Calculated properties

When interstitial oxygen near the interface between amorphous Al2O3 and the underlying amorphous InGaZnO4 (d = 4.4 Å from interface 1 into a-InGaZnO4, bonding: 2 O (q = +2), 2 Ga + 1 Zn (q = -2)) is calculated with DFT-HSE06 (remark: one site in one model; a metastable level; the glass itself may hold the carrier; the defect moves or rebonds away from this site; its depth differs with its charge; this method missed its lab check; includes rebonding), the vertical transition level relative to the a-InGaZnO4 valence band maximum, q = +1 → 0 is 2.82 eV, the relaxation energy after the vertical transition from charge +1 to 0 is 2.05 eV and the mass-weighted structural difference between the equilibrium geometries in charge states +1 and 0 is 17.4 amu^½ Å.